Calculated properties

Compound & Space group & System & Method & Calculated band-gap energy [eV] & experiment \\
\hline
trigonal In3Cu2 & P-3m1, No. 164 & - & BEEF-vdW & 0.00 & - \\
rutile-type RuO2 & - & +1% [100] uniaxial strain & PBEsol+DMFT & 0.00 & unstrained RuO2 (rutile, P42/mnm): band gap 0 eV (metallic, no gap) \\
triclinic Ga4Se2Te3S & P1, No. 1 & - & HSE06 & 1.73 & - \\
tetragonal GaBP2 & P-4m2, No. 115 & +1.6% [100] uniaxial strain & HSEsol & 1.13 & - \\
ferroelectric orthorhombic HfO2 & - & - & LAK & 5.08 & HfO2 (phase not stated): band gap 5.6 eV \\
tetragonal AuRh & I41/amd, No. 141 & constrained to the RhPt lattice & r2SCAN & 0.00 & - \\
tetragonal AuLa3N3 & P4/mmm, No. 123 & - & HSE06 & 0.00 & - \\
TiSi3C4 & Pmm2 & +1% biaxial strain in the (001) plane, other dimensions held & MS1 & 1.66 & - \\
tetragonal AlTlPAs & P-4m2, No. 115 & - & LDA & 0.23 & - \\
tetragonal GaZnAgTi & P4mm, No. 99 & - & r2SCAN & 0.00 & - \\
rhombohedral BiSc2AsO6 & R3m, No. 160 & - & HSE06 & 4.85 & - \\
LaAuSn & P63mc & +1% biaxial strain in the (0001) plane & HSE06 & 0.00 & - \\
monoclinic Pb3Zn2BaS6 & C2/m, No. 12 & - & HSE06 & 1.57 & - \\
rhombohedral Zn2CdMgS4 & R3m, No. 160 & -2.4% [11-20] uniaxial strain & HSE06 & 2.72 & - \\
orthorhombic BSe & Fmm2, No. 42 & - & HSE06+D3 & 2.86 & - \\
monoclinic Zn2Be2Se3S & Cm, No. 8 & - & r2SCAN+D3(BJ)-ATM & 3.01 & - \\
tetragonal MoAgLiO4 & I-4, No. 82 & - & r2SCAN & 3.24 & - \\
ZrAuInSn & Pmmm & - & HSE06 & 0.00 & - \\
tetragonal AlNiGe & P4/nmm, No. 129 & - & SG4 & 0.00 & - \\
rhombohedral ZnHgMg2Se4 & R3m, No. 160 & - & r2SCAN+D3(BJ) & 1.05 & - \\
monoclinic Bi3Y3La3Te2Se & Cm, No. 8 & - & HSE06 & 0.00 & - \\
tetragonal In4CuNi2 & I4/mmm, No. 139 & - & HSE06 & 0.00 & - \\
trigonal MoAl2Ba3O9 & P-3m1, No. 164 & 4 GPa & HSE06 & 3.15 & - \\
CaAuAg3 & I4mm & - & HSE06 & 0.00 & - \\